{"compound": "Ba₃Mg₂", "space_group": "P4/mmm, no. 123", "system": "(101) facet, 12.6 Å film", "method": "HSE03", "near-Fermi-level density of states (DOS, window half-width ≈ 0.2 eV) [states/eV per atom]": 1.078}
{"compound": "CsRbLi₂Br₄", "space_group": "Amm2, no. 38", "system": "S dopant on a Br site (site 2 of 3), 1 in 16", "method": "HISS", "computed HOMO-LUMO gap [eV]": 2.897, "total spin magnetic moment of the cell [Bohr magnetons]": 1, "maximum site-projected spin moment [Bohr magnetons]": 0.677}
{"compound": "V₃Al", "space_group": "Cmmm, no. 65", "method": "HSE06", "near-Fermi-level density of states (DOS, window half-width ≈ 0.2 eV) [states/eV per atom]": 0.803, "average band velocity magnitude at E_F [10⁵ m/s]": 3.724}
{"compound": "CdAt₃", "space_group": "C2, no. 5", "system": "neutral At vacancy (site 1 of 4), 32-atom cell", "method": "DD-r2SCANH", "computed HOMO-LUMO gap [eV]": 1.595, "total spin magnetic moment of the cell [Bohr magnetons]": 1, "maximum site-projected spin moment [Bohr magnetons]": 0.105}
{"compound": "In₆Ga₂As₅Sb₃", "space_group": "Cm, no. 8", "system": "neutral Sb-on-As antisite (site 5 of 5), 32-atom cell", "method": "r²SCAN", "average displacement of first-nearest-neighbor atoms away from the defect site [Å]": 0.121, "maximum change in position of a host atom [Å]": 0.162}
{"compound": "Hf₂PtSe₃Te₃", "system": "neutral Te vacancy (site 1 of 3) in a sheet, 27-atom cell", "method": "vdW-DF3-opt2", "computed widest band gap in the vicinity of the Fermi level [eV]": 0.652, "computed HOMO-LUMO gap [eV]": 0.652}
{"compound": "In₂Al₂PAs₃", "space_group": "P3m1, no. 156", "system": "(112̄0) facet, 4.1 Å film", "method": "HSE06", "γ_surf [J/m2]": 0.47}
{"compound": "Pt4NiAg", "space_group": "P4/mmm", "method": "PBEsol", "volume per atom [Å³/atom]": 14.5}